crystal & symmetry & case & functional & remark & result \\
\hline
PdZnAgCu & P4mm, #99 & - & DFT (PBEsol) & - & lowest zone-centre optic mode frequency (negative when imaginary) 122.0 cm⁻¹; 300 K lattice-scattering resistivity in the basal plane 5.464 micro-ohm cm; e-ph resistivity at room temperature (I ∥ c) 4.654 micro-ohm cm; EPC constant λ 0.227; electron mean free path λ (300 K) 19.11 nm \\
Mn$_2$Co$_3$RuSn$_2$ & Fmmm, #69 & - & DFT (r2SCAN) & - & ΔE$_f$ -0.06 eV atom⁻¹ \\
AgMn$_2$GaTe$_4$ & I-42m, #121 & on the lattice of AgZn2GaTe4 & DFT (r2SCAN) & without LO-TO splitting & highest optical phonon frequency at Γ 213 cm⁻¹ \\
Cr$_2$GaB & P6$_3$/mmc, #194 & - & hybrid DFT (HSE06) & - & cell volume per atom 11.1 Å³/atom \\
Mg$_6$Hf$_2$ZrIn$_3$ & C2/m, #12 & at 6 GPa & MACE-MPA-0 (machine-learned potential) & without LO-TO splitting & highest optical phonon frequency at Γ 274 cm⁻¹ \\
W$_2$Co$_3$Al & Cmmm, #65 & -1.2% biaxial strain in the (001) plane & hybrid DFT (HSE06) & - & calculated bandgap energy 0.00 eV \\
Ag$_3$Al & Cmmm, #65 & on the lattice of Zn3Al & DFT (PBEsol) & without LO-TO splitting & highest optical phonon frequency at Γ 285 cm⁻¹ \\
ordered Ba$_{0.5}$Sr$_{0.5}$HfO$_3$ & Imm2, #44 & - & DFT (r2SCAN) & without LO-TO splitting & highest optical phonon frequency at Γ 817 cm⁻¹ \\
SrZnSi & P6$_3$/mmc, #194 & - & DFT (r2SCAN) & without LO-TO splitting & highest optical phonon frequency at Γ 293 cm⁻¹ \\
Ag$_2$Au & I4/mmm, #139 & - & hybrid DFT (HSE06) & - & cell volume per atom 17.6 Å³/atom \\
Ca2CdWO6 & R3 & - & PET-OMat-S (machine-learned potential) & - & bulk modulus 106 GPa \\
BiAlO$_3$ & Amm2, #38 & - & HSE06+BSE & - & index of refraction n at a wavelength of 589 nm accounting for electron-hole attraction 2.505 \\
ZrSn$_2$GeO$_8$ & I-4, #82 & - & PBEsol0 & without LO-TO splitting & highest optical phonon frequency at Γ 783 cm⁻¹ \\
MgCdZnTe3 & R3m & - & TPSS & - & calculated bandgap energy 1.18 eV \\
NbV$_3$Ni$_2$ & Fmm2, #42 & on the lattice of Ta3NbNi2 & r²SCAN+rVV10 & - & calculated bandgap energy 0.00 eV \\
MgMoN2 & P63/mmc & - & vdW-DF-C09 & - & calculated bandgap energy 0.76 eV \\
SrCu$_3$O$_4$ & Cmmm, #65 & -1.5% uniaxial strain along [010] & DFT (r2SCAN) & - & maximum local spin moment 0.571 Bohr magnetons; strain energy per atom 2.698 meV atom⁻¹; σ$_{uniaxial}$ (tensile > 0) -4.329 GPa \\
Be$_2$Au & Fd-3m, #227 & on the lattice of Be2Cu & DFT (r2SCAN) & - & average nearest-neighbor distance ⟨d$_{NN}$⟩ 2.229 Å; average distance from the Au site to its 16 nearest neighbors 2.499 Å \\
Ti$_3$C$_2$N & P-3m1, #164 & +2.4% uniaxial strain along [1-100], other dimensions held & DFT (PBEsol) & - & near-Fermi-level density of states (DOS, window half-width ≈ 0.2 eV) 0.241 states/eV per atom; strain energy per atom 9.233 meV atom⁻¹; σ$_{uniaxial}$ (tensile > 0) 12.42 GPa \\
WTaS$_2$Se$_2$ & P-6m2, #187 & - & rVV10 & - & near-Fermi-level density of states (DOS, window half-width ≈ 0.2 eV) 0.453 states/eV per atom; G$_H$ 29.07 GPa; VRH Young's modulus 73.83 GPa; elastic modulus C$_{11}$ 175.8 GPa; elastic modulus C$_{12}$ 55.35 GPa; elastic modulus C$_{13}$ 11.32 GPa \\
W$_5$Ag & Cmmm, #65 & -2% biaxial strain in the (001) plane & r²SCAN+D3(BJ)+SOC & - & calculated bandgap energy 0.00 eV \\
RuNO$_2$F$_6$ & Cmmm, #65 & - & DFT (LDA) & - & magnetic moment per atom 0.30 Bohr magnetons per atom \\
In$_6$PAs$_4$Sb & P3m1, #156 & - & DFT (r2SCAN) & - & density 5.424 g/cc; average nearest-neighbor distance ⟨d$_{NN}$⟩ 2.644 Å; lattice constant a 4.336 Å; c-axis length 21.46 Å; average distance from the In site to its 4 nearest neighbors 2.666 Å \\
PdCuO$_2$ & R-3m, #166 & - & DFT (r2SCAN) & - & density 7.586 g/cc; average nearest-neighbor distance ⟨d$_{NN}$⟩ 1.959 Å; lattice constant a 2.926 Å; c-axis length 17.88 Å; average distance from the Cu site to its 6 nearest neighbors 1.977 Å \\